Computed values

Compound	Space group	System	Method	Remark	Result
PbCdSSe	P3m1	(11-20) facet, d$_{slab}$ = 8.1 Å	r²SCAN+rVV10	doubtful: it includes the strain energy of another functional's geometry	surface energy 0.49 J/m²
MnVP$_2$	Pmn2$_1$	-	MACE-MPA-0 (machine-learned potential)	-	shear modulus (Hill average) 85.83 GPa; Young's modulus (Hill average) 203.3 GPa; Poisson's ratio (Hill average) 0.184; longitudinal speed of sound in a polycrystal 6.348 km/s; transverse speed of sound in a polycrystal 3.950 km/s; elastic Debye temperature 556.0 K